{"compound": "MgTe", "space_group": "R3m", "system": "+1% biaxial strain in the (0001) plane", "method": "DFT (PBEsol)", "lowest optical phonon at the zone centre (negative if imaginary) [cm⁻¹]": 34.21, "mean lattice thermal conductivity at 300 K [W/(m K)]": 8.387, "lattice thermal conductivity across the c axis at 300 K [W/(m K)]": 8.518, "lattice thermal conductivity along the c axis at 300 K [W/(m K)]": 8.125, "mean lattice thermal conductivity at 300 K with a single isotope of each element [W/(m K)]": 8.627}
{"compound": "tetragonal ZnTiPt6", "space_group": "No. 123", "method": "DFT (r2SCAN)", "density of states within about 0.2 eV of the Fermi level [states/eV per atom]": 0.617}
{"compound": "tetragonal ordered Ba0.25Sr0.75S", "space_group": "No. 123", "method": "DFT (r2SCAN)", "energy of formation [eV/atom]": -2.5}
{"compound": "tetragonal Fe4Cu5", "space_group": "No. 139", "method": "hybrid DFT (HSE06)", "remark": "doubtful: it relaxed to a cell whose proportions differ from the given one's by over 8%", "volume [Å³/atom]": 13}
{"compound": "monoclinic ordered Cd0.25Hg0.5Zn0.25Te0.5S0.5", "space_group": "No. 8", "method": "MACE-MPA-0 (machine-learned potential)", "bulk modulus [GPa]": 40}
{"compound": "trigonal AuAlS2", "space_group": "No. 156", "method": "LMBJ", "calculated smallest direct gap [eV]": 2.311}
{"compound": "tetragonal CsRbHfCl4Br2", "space_group": "No. 119", "method": "SevenNet-l3i5 (machine-learned potential)", "energy of formation [eV/atom]": -2.0}
{"compound": "hexagonal tin monoselenide (SnSe)", "space_group": "No. 186", "method": "rVV10", "lowest optical phonon at the zone centre (negative if imaginary) [cm⁻¹]": 21.56}
{"compound": "NbRuPd", "space_group": "P63/mmc", "method": "DFT (PBEsol)", "elastic constant C33 [GPa]": 461.8, "elastic constant C44 [GPa]": 70.81, "Drude plasma energy (mean over directions) [eV]": 4.353, "Drude plasma energy (in the basal plane) [eV]": 4.051, "Drude plasma energy (along c) [eV]": 4.901, "resistivity times mean free path, ρλ (mean over directions) [10⁻¹⁶ Ω m²]": 12.05}
{"compound": "Al5P3Sb2", "space_group": "R3m", "system": "-4.5% biaxial strain in the (10-10) plane", "method": "DFT (PBEsol)", "remark": "without LO-TO splitting", "top optical phonon [cm-1]": 464}
{"compound": "trigonal NbTi5C6", "space_group": "No. 164", "system": "+3% uniaxial strain along [0001]", "method": "DFT (r2SCAN)", "density of states within about 0.4 eV of the Fermi level [states/eV per atom]": 0.209, "energy relative to the unstrained cell [meV/atom]": 13.77, "uniaxial stress, positive in tension [GPa]": 14.05}
{"compound": "L21 CrCo2Al", "system": "+1% biaxial strain in the (001) plane", "method": "PET-OMat-S (machine-learned potential)", "remark": "without LO-TO splitting", "top optical phonon [cm-1]": 347}